At the r2SCAN level, Ge on Hf's site near the interface of amorphous HfO2 on amorphous SiO2 (0.1 Å into the amorphous HfO2 from interface 2, at a site bonded to 7 O) (remark: one site in one model; shallow levels aren't counted; includes a wider rearrangement of the stack) shows a lowest-formation-energy charge state with the Fermi level at the valence band edge of amorphous HfO2 of 2 e and a q(EF = E_CBM), a-HfO2 of -2 e.